{"compound": "V3C", "space_group": "Pmmn", "method": "HISS", "near-Fermi-level density of states (DOS, window half-width ≈ 0.2 eV) [states/eV per atom]": 0.347}
{"compound": "Ga2Ni4La2Ca", "space_group": "C2/m", "method": "GGA-PBEsol", "near-Fermi-level density of states (DOS, window half-width ≈ 0.2 eV) [states/eV per atom]": 0.635, "polycrystalline shear modulus in the Voigt-Reuss-Hill approximation [GPa]": 26.41, "Young's modulus E in the Hill approximation [GPa]": 71.81, "isotropic Poisson ratio (VRH)": 0.359, "speed of sound (longitudinal, polycrystalline) [km s⁻¹]": 4.197, "isotropic aggregate VS [km s⁻¹]": 1.966}